Calculated properties

monoclinic HfO2 (space group P21/c), S–Ba defect pair (S(O)–Ba(Hf)), charge state +2, at the O site coordinated by 3 Hf at 2.04–2.14 Å; r²SCAN; Bader charge of O (one atom 3.3 Å from the defect's centre) -1.34 e; Bader charge of O (one atom 3.4 Å from the defect's centre) -1.32 e; Bader charge of Hf (one atom 3.6 Å from the defect's centre) 2.59 e; Bader charge of Hf (one atom 3.7 Å from the defect's centre) 2.59 e; Bader charge of O (one atom 3.8 Å from the defect's centre) -1.32 e; Bader charge of O (mean over 2 atoms 4.1 Å from the defect's centre) -1.26 e
amorphous InGaZnO4 with 6.9 OH/nm², band of the O-H stretch of weakly hydrogen-bonded OH bonded to Ga (one mode per cell) at the reacting site before the step O-GaMe2* + H2O → O-GaMe(OH)* + CH4 (earlier: GaMe3 binds at O-H and loses Me as CH4), supercell cross-section 1.2 nm²; GGA-PBEsol (remark: not checked against measurements; one small patch, and a learned potential made the glass; noisy force constants; rough, from few k-points); infrared intensity (per cell, summed over both in-plane directions) 400 km/mol
a single Ir adatom on monolayer MoS2; transition-state theory on r2SCAN+rVV10 (remark: this method missed its lab check on barriers; the prefactor is assumed, and may be tenfold off); rate per path of hopping in the easiest direction (25 °C) 2.6e-06 s⁻¹; rate per path of hopping in the easiest direction (100 °C) 0.016 s⁻¹; rate per path of hopping in the easiest direction (250 °C) 370 s⁻¹; rate per path of hopping in the easiest direction (400 °C) 100000 s⁻¹
(100) surface of β-ZrF4, ligand transfer F* + SiCl3(CH3) → Cl* + SiFCl2(CH3), which hands Cl to a top Zr atom (originally bonded to 6 F), 1.54 nm^2 surface supercell; rev-vdW-DF2//r2SCAN+rVV10 (remark: not checked against measurements); adsorption energy before reaction (negative if bound) -0.49 eV; reaction energy (from the separated reactants to the separated products) -0.19 eV; reaction energy (from the separated reactants to the adsorbed products, before desorption) -0.48 eV; desorption energy of the gaseous product 0.29 eV
F⁻-mediated aqueous Si-O bond scission in Si(CH2Cl)(CH3)2-OSiH3, modelling a silylated oxide or a low-k film, 3 additional explicit H₂O, etchant at 1 mol L⁻¹, associative reaction path; ωB97M-V/C-PCM//B3LYP-D4 (remark: this method missed its lab check); Gibbs energy of the reactant complex relative to the separated reactants (25 °C) 43.7 kJ/mol; Gibbs energy of the first transition state relative to the separated reactants (Si-F forms, 25 °C) 79.0 kJ/mol; Gibbs energy of the intermediate relative to the separated reactants (adduct, 25 °C) 63.6 kJ/mol; Gibbs energy of the second transition state relative to the separated reactants (Si-O breaks, 25 °C) 77.5 kJ/mol; Gibbs energy of the product complex relative to the separated reactants (25 °C) 66.9 kJ/mol
elementary step SiH(CH3)3* → Si(CH3)3* + H* on F-covered Ru(0001) with 11.8 preadsorbed F atoms per nm², cell cross-section 1.02 nm^2; optB88-vdW//rev-vdW-DF2 (remark: the same calculation in rev-vdW-DF2 missed its lab check on clean surfaces' barriers; the barrier may be too high, as the path starts above the reactants' lowest state); activation barrier from the adsorbed reactant 1.16 eV
O_i near the a-HfO2/a-SiO2 interface, on the a-SiO2 side, 4.0 Å from interface 1, bonds: 2 O at charge +2, 3 Hf at charge -2, Fermi level at the valence band maximum of a-HfO2, chemical potential from O2 molecules; HSE (remark: one site in one model; the defect moves or rebonds away from this site; not checked against measurements); formation energy (charge 0) 1.47 eV
Rh(111)/w-Al0.86B0.14N(0001)/Rh(111) capacitor in short circuit, 8 cation planes thick, zigzag-chain ordering of the rarer cation, fcc Rh adapted to the film's in-plane lattice, abrupt single-domain, at the interface that P is pointing toward; r2SCAN+rVV10 (remark: not checked against measurements); areal density of contacts from the film's N to the electrode's Rh 1.8 per nm²; shortest length of contacts from the film's N to the electrode's Rh 2.26 Å; mean length of contacts from the film's N to the electrode's Rh 2.26 Å; areal density of contacts from the film's Al to the electrode's Rh 26.9 per nm²; shortest length of contacts from the film's Al to the electrode's Rh 2.45 Å; mean length of contacts from the film's Al to the electrode's Rh 2.75 Å